First-principles data

P63/mmc BN(0001) on Fm-3m ScN(100) was studied in r²SCAN+rVV10 with HSE06 band edges, where its VBO (BN relative to ScN) equals -3.03 eV and its CBO (BN relative to ScN) equals 1.57 eV.
R-3m RbErO2(10-11) on I-42d MgGeP2(110) was studied in r²SCAN+rVV10, where its ideal work of separation (W_sep) equals 1.13 J/m², its minimum atom–atom distance between film and substrate equals 1.91 Å and its interface dipole (ID) equals -4.53 eV.